Ca6RuN5 (calcium ruthenium nitride) [Cmcm] was studied in DFT-r2SCAN, where its formation energy per atom equals -0.86 eV atom⁻¹.
Within DFT-r2SCAN, intermetallic BaPdAgIn [R3m] is found to have an absolute value of the nuclear quadrupole coupling constant of indium of 349 MHz and a highest zero-field quadrupole resonance frequency of the In nuclei of 58.1 MHz.
RbLiSbCl6 [P312] was studied in r2SCAN+rVV10, where its in-plane (ab) hole effective mass equals 21 m0.
Within DFT-r2SCAN, intermetallic LaNi6Cu6 [Immm] is found to have a Cu 3d orbital occupancy per atom of 9.7 and an occupied Cu 3d band centre relative to E_F of -2.99 eV.
InCrSn2Cl8 [P-1] was studied in r2SCAN+U+rVV10, where its effective electron mass at 7° to the [10−1] direction equals 1.3 m0, its electron effective mass at 5° from the normal to the ac plane equals 7.9 m0 and its effective electron mass at 10° to the [101] direction equals 11 m0.
Within DFT-r2SCAN, Ca4Pd3Si (calcium palladium silicide) [Pmm2] is found to have an electric field gradient V_zz at Si of 0.90 ×10²¹ V/m² and an EFG asymmetry parameter η at the Si site of 0.78.
Within DFT-r2SCAN, intermetallic HfZr6Bi2 [P-62m] is found to have a reflectance dip wavelength of 460 nm and a R_min at the reflectivity dip of 46 %.
Within DFT-r2SCAN, YIr6Si4 [P-6m2] is found to have a nearest-neighbour Ir–Si distance of 2.39 angstrom and a nearest-neighbour Y–Si distance of 3.05 angstrom.
Sr4CrRe2O12 (strontium chromium rhenium oxide) [R-3m] was studied in r2SCAN+U, where its formation energy per atom equals -2.67 eV atom⁻¹.
Y2CrVO8 (yttrium chromium vanadium oxide) [F222] was studied in r2SCAN+U, where its O 2p orbital occupancy per atom equals 4.8 and its occupied O 2p band centre relative to the VBM equals -3.99 eV.
Within DFT-HSE06, Th(HSO4)2(SO4) [P-1] is found to have a calculated E_g of 6.89 eV.
MgIrIn [Fddd] was studied in DFT-r2SCAN, where its reflectivity (450 nm) equals 39 %, its reflectivity (550 nm) equals 40 %, its reflectivity (633 nm) equals 42 % and its reflectivity (650 nm) equals 44 %.